DFT results

compound; space group; system; method; remark; result
cubic WIrCoCu; F-43m; -; DFT (PBEsol); -; "density of states within about 0.2 eV of the Fermi energy 0.592 states/eV per atom; avg. Fermi velocity vF 2.680 10⁵ m/s; spin polarization near EF 53.63 %; max. atomic spin moment ms 0.933 μB"
trigonal V2MoSe2Te4; P3m1; -; rev-vdW-DF2; -; "density of states within about 0.2 eV of the Fermi energy 0.476 states/eV per atom; spin polarization near EF 4.85 %; max. atomic spin moment ms 0.767 μB"
tetragonal Cu5AgP; P4/mmm; -; optB88-vdW; -; density of states within about 0.2 eV of the Fermi energy 0.336 states/eV per atom
cubic HfAgZn2; Fm-3m; lattice fixed to that of LaAgZn2; PBEsol+SOC; -; "density of states within about 0.2 eV of the Fermi energy 0.528 states/eV per atom; avg. Fermi velocity vF 5.136 10⁵ m/s; Hill shear modulus 12.66 GPa; Hill-averaged Young's modulus 33.68 GPa; C11 41.48 GPa; C12 28.81 GPa"
TiNbN; P4/nmm; -; DFT (LDA); -; density of states within about 0.2 eV of the Fermi energy 0.540 states/eV per atom
orthorhombic NbWO4; Cmmm; -; v2-sregTM; -; density of states within about 0.2 eV of the Fermi energy 0.487 states/eV per atom
orthorhombic Zr4IrZn3; Pmmm; -; optB88-vdW; -; density of states within about 0.2 eV of the Fermi energy 0.641 states/eV per atom
HfTiNi2Si2; Amm2; +1.5% biaxial strain in the (001) plane; optB86b-vdW; -; density of states within about 0.2 eV of the Fermi energy 0.617 states/eV per atom
orthorhombic Lu4AsTe3; Cmmm; -; OFR2; -; density of states within about 0.2 eV of the Fermi energy 0.383 states/eV per atom
tetragonal YRh2GaGe; P4/nmm; -; SCAN; -; density of states within about 0.2 eV of the Fermi energy 0.573 states/eV per atom
monoclinic Ag4CuNiSn2; Pm; +1% [100] uniaxial strain; BLYP; doubtful: it relaxed to a cell whose proportions differ from the given one's by over 8%; "density of states within about 0.2 eV of the Fermi energy 0.394 states/eV per atom; E_strained − E_unstrained 0.243 meV per atom; σ_uniaxial (tensile > 0) 0.315 GPa"
trigonal TiNbNi2Zn2; P-3m1; ε_biax = +1.5% in the (0001) plane, all other strains zero; DFT (r2SCAN); -; "density of states within about 0.2 eV of the Fermi energy 0.481 states/eV per atom; E_strained − E_unstrained 6.861 meV per atom; half-trace of the in-plane stress tensor (compression negative) 5.797 GPa"
In3AlP4; R-3m; +1.5% uniaxial strain along [0001]; OFR2; doubtful; density of states within about 0.2 eV of the Fermi energy 0.488 states/eV per atom
tetragonal LaRuFeSi2; I-4m2; -; DFT (PBEsol); -; "density of states within about 0.2 eV of the Fermi energy 0.589 states/eV per atom; Hill shear modulus 74.56 GPa; Hill-averaged Young's modulus 188.1 GPa; C11 238.0 GPa; C12 117.5 GPa; C13 82.96 GPa"
tetragonal Sn6Si3C; I-4m2; -; SG4; doubtful; density of states within about 0.2 eV of the Fermi energy 0.199 states/eV per atom
cubic zirconium monotelluride (ZrTe); F-43m; -; vdW-DF3-opt2; -; "density of states within about 0.2 eV of the Fermi energy 1.865 states/eV per atom; avg. Fermi velocity vF 2.184 10⁵ m/s"